With HSE, we obtain for a Ge DB (Ge_2Si back-bonded) near SiO2/relaxed Si0.25Ge0.75(001) (0.5 Å into the Si0.25Ge0.75 from interface 2, total charge 0, reaction: Ge-H + H′2 → Ge-H′ + HH′) (remark: one path at one site in one model; this method missed its lab check) an initial-state energy relative to the isolated neutral passivated site and gas-phase H2 of 0.07 eV, a transition-state energy E_TS referenced to the isolated neutral passivated dangling bond and H2(g) of 3.03 eV and an E_final − [E(isolated neutral passivated site) + E(H2, gas)] of 0.75 eV.